We ran DFT-r2SCAN on NaLi2PuCl6 (space group R3) and found that its density-of-states mass of conduction electrons is 27 m₀, its effective density of states in the conduction band at room temperature is 3.4e+21 cm⁻³, its energy distance to the next-lowest conduction band with the same spin orientation is 0.02 eV, its energy separation to the opposite-spin conduction band minimum is 1.65 eV, its m_h* (DOS) is 27 m₀ and its valence band effective density of states N_v at room temperature is 3.5e+21 cm⁻³.
We ran DFT-r2SCAN on Ba7Pt(BO3)6 (space group R-3, rhombohedral) and found that its density-of-states mass of conduction electrons is 32 m₀, its effective density of states in the conduction band at room temperature is 4.5e+21 cm⁻³, its CB1–CB2 separation is 0.00 eV, its hole eff. mass is 15 m₀, its m_h* (DOS) is 19 m₀ and its valence band effective density of states N_v at room temperature is 2e+21 cm⁻³.
When C14H15NOS (space group Pc, monoclinic) is calculated with r2SCAN+rVV10, the density-of-states mass of conduction electrons is 4.0 m₀, the effective density of states in the conduction band at room temperature is 2e+20 cm⁻³, the CB1–CB2 separation is 0.00 eV, the hole eff. mass is 6.6 m₀, the m_h* (DOS) is 5.5 m₀ and the valence band effective density of states N_v at room temperature is 3.3e+20 cm⁻³.
We ran DFT-r2SCAN on Y(CN2)F (space group P21/m) and found that its density-of-states mass of conduction electrons is 1.6 m₀, its effective density of states in the conduction band at room temperature is 4.9e+19 cm⁻³, its CB1–CB2 separation is 0.62 eV, its hole eff. mass is 0.92 m₀, its m_h* (DOS) is 2.4 m₀ and its valence band effective density of states N_v at room temperature is 9.4e+19 cm⁻³.
We ran r2SCAN+rVV10 on C7H10N2O2 (space group P-1, triclinic) and found that its density-of-states mass of conduction electrons is 14 m₀, its effective density of states in the conduction band at room temperature is 1.3e+21 cm⁻³, its CB1–CB2 separation is 0.02 eV, its hole eff. mass is 6.0 m₀, its m_h* (DOS) is 6.1 m₀ and its valence band effective density of states N_v at room temperature is 3.8e+20 cm⁻³.
We ran r2SCAN+rVV10 on Rb14Ba2O9 (space group P-3, trigonal) and found that its density-of-states mass of conduction electrons is 0.42 m₀, its effective density of states in the conduction band at room temperature is 6.8e+18 cm⁻³, its CB1–CB2 separation is 0.99 eV, its hole eff. mass is 18 m₀, its m_h* (DOS) is 17 m₀ and its valence band effective density of states N_v at room temperature is 1.8e+21 cm⁻³.
We ran DFT-r2SCAN on Ba3P3O10Br (space group P212121, orthorhombic) and found that its density-of-states mass of conduction electrons is 0.49 m₀, its effective density of states in the conduction band at room temperature is 8.7e+18 cm⁻³, its CB1–CB2 separation is 0.41 eV, its hole eff. mass is 19 m₀, its m_h* (DOS) is 13 m₀ and its valence band effective density of states N_v at room temperature is 1.2e+21 cm⁻³.
We ran DFT-r2SCAN on YNb2O5N (space group P1, triclinic) and found that its density-of-states mass of conduction electrons is 7.3 m₀, its effective density of states in the conduction band at room temperature is 5e+20 cm⁻³, its CB1–CB2 separation is 0.02 eV, its hole eff. mass is 2.8 m₀, its m_h* (DOS) is 6.3 m₀ and its valence band effective density of states N_v at room temperature is 4e+20 cm⁻³.
When RbAgMoCl6 (space group P312, trigonal) is calculated with r2SCAN+U+rVV10, the density-of-states mass of conduction electrons is 0.94 m₀, the effective density of states in the conduction band at room temperature is 2.3e+19 cm⁻³, the energy distance to the next-lowest conduction band with the same spin orientation is 2.95 eV, the energy separation to the opposite-spin conduction band minimum is 1.74 eV, the hole eff. mass is 4.9 m₀ and the m_h* (DOS) is 3.7 m₀.
When Cs2AgRuCl6 (space group Fm-3m) is calculated with r2SCAN+rVV10, the density-of-states mass of conduction electrons is 7.0 m₀, the effective density of states in the conduction band at room temperature is 4.6e+20 cm⁻³, the energy distance to the next-lowest conduction band with the same spin orientation is 0.11 eV, the hole eff. mass is 10 m₀, the m_h* (DOS) is 11 m₀ and the valence band effective density of states N_v at room temperature is 9.5e+20 cm⁻³.
When SrBi2Mo4O16 (space group C2/c) is calculated with DFT-r2SCAN, the density-of-states mass of conduction electrons is 5.8 m₀, the effective density of states in the conduction band at room temperature is 3.5e+20 cm⁻³, the CB1–CB2 separation is 0.00 eV, the hole eff. mass is 2.4 m₀, the m_h* (DOS) is 4.2 m₀ and the valence band effective density of states N_v at room temperature is 2.1e+20 cm⁻³.
We ran DFT-r2SCAN on SrO3 (space group Aea2, orthorhombic) and found that its density-of-states mass of conduction electrons is 1.3 m₀, its effective density of states in the conduction band at room temperature is 3.8e+19 cm⁻³, its CB1–CB2 separation is 0.26 eV, its hole eff. mass is 2.3 m₀, its m_h* (DOS) is 2.2 m₀ and its valence band effective density of states N_v at room temperature is 8.2e+19 cm⁻³.
We ran r2SCAN+rVV10 on Sr2EuAsCl3 (space group P4/mmm, tetragonal) and found that its density-of-states mass of conduction electrons is 0.89 m₀, its effective density of states in the conduction band at room temperature is 2.1e+19 cm⁻³, its energy distance to the next-lowest conduction band with the same spin orientation is 0.00 eV, its hole eff. mass is 16 m₀, its m_h* (DOS) is 6.4 m₀ and its valence band effective density of states N_v at room temperature is 4e+20 cm⁻³.
We ran DFT-r2SCAN on Ba8PtSi2O14 (space group C2/m, monoclinic) and found that its density-of-states mass of conduction electrons is 8.0 m₀, its effective density of states in the conduction band at room temperature is 5.7e+20 cm⁻³, its CB1–CB2 separation is 0.45 eV, its hole eff. mass is 12 m₀, its m_h* (DOS) is 11 m₀ and its valence band effective density of states N_v at room temperature is 8.8e+20 cm⁻³.
We ran DFT-r2SCAN on LaGeO3Cl (space group C2/m) and found that its density-of-states mass of conduction electrons is 0.78 m₀, its effective density of states in the conduction band at room temperature is 1.7e+19 cm⁻³, its CB1–CB2 separation is 0.42 eV, its hole eff. mass is 3.4 m₀, its m_h* (DOS) is 6.2 m₀ and its valence band effective density of states N_v at room temperature is 3.8e+20 cm⁻³.
We ran DFT-r2SCAN on GaAsO4 (gallium arsenate) (space group C2221, orthorhombic) and found that its density-of-states mass of conduction electrons is 0.46 m₀, its effective density of states in the conduction band at room temperature is 7.9e+18 cm⁻³, its CB1–CB2 separation is 2.58 eV, its hole eff. mass is 6.0 m₀, its m_h* (DOS) is 5.9 m₀ and its valence band effective density of states N_v at room temperature is 3.6e+20 cm⁻³.
We ran DFT-r2SCAN on LiMo2O5(AsO4) (space group Pmmn, orthorhombic) and found that its density-of-states mass of conduction electrons is 4.4 m₀, its effective density of states in the conduction band at room temperature is 2.3e+20 cm⁻³, its CB1–CB2 separation is 0.00 eV, its hole eff. mass is 3.4 m₀, its m_h* (DOS) is 7.8 m₀ and its valence band effective density of states N_v at room temperature is 5.5e+20 cm⁻³.
When La2CF2 (space group P-3m1, trigonal) is calculated with DFT-r2SCAN, the density-of-states mass of conduction electrons is 1.7 m₀, the effective density of states in the conduction band at room temperature is 5.6e+19 cm⁻³, the CB1–CB2 separation is 1.83 eV, the hole eff. mass is 5.8 m₀, the m_h* (DOS) is 12 m₀ and the valence band effective density of states N_v at room temperature is 1e+21 cm⁻³.
When C36H42O2 (space group P-1, triclinic) is calculated with r2SCAN+rVV10, the density-of-states mass of conduction electrons is 4.6 m₀, the effective density of states in the conduction band at room temperature is 2.4e+20 cm⁻³, the CB1–CB2 separation is 0.44 eV, the hole eff. mass is 19 m₀, the m_h* (DOS) is 9.5 m₀ and the valence band effective density of states N_v at room temperature is 7.3e+20 cm⁻³.
When Bi2O2ICl (space group P4mm, tetragonal) is calculated with r2SCAN+rVV10, the density-of-states mass of conduction electrons is 0.44 m₀, the effective density of states in the conduction band at room temperature is 7.3e+18 cm⁻³, the CB1–CB2 separation is 0.69 eV, the hole eff. mass is 0.78 m₀, the m_h* (DOS) is 3.2 m₀ and the valence band effective density of states N_v at room temperature is 1.5e+20 cm⁻³.
We ran DFT-r2SCAN on Ba2Cu(PO4)2 (space group C2/m, monoclinic) and found that its density-of-states mass of conduction electrons is 13 m₀, its effective density of states in the conduction band at room temperature is 1.2e+21 cm⁻³, its energy distance to the next-lowest conduction band with the same spin orientation is 2.69 eV, its hole eff. mass is 15 m₀, its m_h* (DOS) is 11 m₀ and its valence band effective density of states N_v at room temperature is 9.5e+20 cm⁻³.
When Nd2SiO5 (space group P21/c) is calculated with DFT-r2SCAN, the density-of-states mass of conduction electrons is 1.3 m₀, the effective density of states in the conduction band at room temperature is 3.8e+19 cm⁻³, the CB1–CB2 separation is 0.09 eV, the hole eff. mass is 4.5 m₀, the m_h* (DOS) is 3.8 m₀ and the valence band effective density of states N_v at room temperature is 1.9e+20 cm⁻³.
When Cs3Ca2SnCl9 (space group P-3m1, trigonal) is calculated with r2SCAN+rVV10, the density-of-states mass of conduction electrons is 0.98 m₀, the effective density of states in the conduction band at room temperature is 2.4e+19 cm⁻³, the CB1–CB2 separation is 0.12 eV, the hole eff. mass is 6.5 m₀, the m_h* (DOS) is 11 m₀ and the valence band effective density of states N_v at room temperature is 8.8e+20 cm⁻³.
We ran r2SCAN+rVV10 on Rb2MgPa2Te6 (space group C2/m, monoclinic) and found that its density-of-states mass of conduction electrons is 5.5 m₀, its effective density of states in the conduction band at room temperature is 3.2e+20 cm⁻³, its energy distance to the next-lowest conduction band with the same spin orientation is 0.02 eV, its m_h* (DOS) is 28 m₀, its valence band effective density of states N_v at room temperature is 3.8e+21 cm⁻³ and its separation of the two highest valence bands in the VBM spin channel is 1.08 eV.